{"formula": "AgY2NaSe4", "sg": "P2/m", "xc": "r²SCAN+rVV10", "calculated smallest direct gap [eV]": 2.389}
{"formula": "Ga4Sc2ZrHfSb4", "sg": "I4mm", "xc": "r²SCAN", "density of states within about 0.4 eV of the Fermi level [states/eV per atom]": 0.475, "highest zone-centre vibration of the computed cell [cm⁻¹]": 251.8, "energy of mixing from HfSc3Ga4Sb4 and HfZr3Ga4Sb4 in the I4mm structure [meV/atom]": 17.01}
{"formula": "W2Nb", "sg": "Cmme", "xc": "r²SCAN", "volume [Å³/atom]": 17}
{"formula": "Co2GeS4", "sg": "I-42m", "xc": "r²SCAN", "transverse speed of sound in a polycrystal [km/s]": 2.754, "elastic Debye temperature [K]": 334.2}
{"formula": "In3AlSb2As2", "sg": "C2", "xc": "r²SCAN+SOC", "formation energy [eV/atom]": -0.3}
{"formula": "SeTe2", "sg": "P1", "xc": "LDA", "remark": "doubtful: the cells may differ in a second way, such as a distortion that only some of them made, so their differences needn't come from the stated change", "lowest optical phonon at the zone centre (negative if imaginary) [cm⁻¹]": 49.56}
{"formula": "Cu2PtLa", "sg": "R3m", "xc": "r²SCAN+rVV10", "formation energy [eV/atom]": -0.5}
{"formula": "IrNdSi3", "sg": "I4mm", "xc": "SevenNet-0 (machine-learned potential)", "lowest optical phonon at the zone centre (negative if imaginary) [cm⁻¹]": 71.40}